| compound | symmetry | case | functional | atomic volume [A^3/atom] |
|---|---|---|---|---|
| SnSi3 | P-3m1 | at 1.5 GPa | GFN1-xTB (tight binding) | 23.7 |